Computed values

r²SCAN+rVV10 gives Cs2AmCl6 in I4/mmm, no. 139 an in-plane (ab) hole effective mass of 3.6 m0 and a c-axis hole effective mass of 1.2 m0.